First-principles data

crystal	symmetry	case	functional	remark	result
rocksalt EuO	-	neutral Eu vacancy, 32-atom simulation cell	DFT-r2SCAN	-	net μ_spin per cell 103 Bohr magnetons; maximum spin magnetic moment on a single atom 6.575 Bohr magnetons
MgY2Ge2	P4/mbm	Si substitutional on Ge, 12.5% Si doping	DFT-PBE	-	average DOS within approximately ±0.4 eV of the Fermi level 0.331 states/eV per atom
monoclinic AlNbO4(100)	C2/m	11.7-Å-thick slab	DFT-PBE	-	average nearest-neighbor distance 1.871 Å; slab thickness d between the centres of the outermost atoms 10.25 Å; shortest interatomic distance d_min 1.786 Å
ZnSiN2(11-20)	R-3m	5.6-Å-thick slab	DFT-PBEsol	-	calculated band gap Eg 1.1 eV
TaSi3C2Ge2	Cm	-	DFT-PBE	-	average DOS within approximately ±0.4 eV of the Fermi level 0.250 states/eV per atom
PbSn4Se5(110)	I4/mmm	12.0-Å-thick slab	SevenNet-l3i5 (machine-learned potential)	-	surface energy 0.1 J/m2
Bi2Te2Se	R3m	ultrathin sheet, 1-layer-thick film	PBE+D3(BJ)	doubtful	electron affinity (EA) 4.7 eV
BiSbTe3	C2/m	ultrathin sheet, 2 monolayers	PBEsol+D3	-	ionization potential (IP) 4.8 eV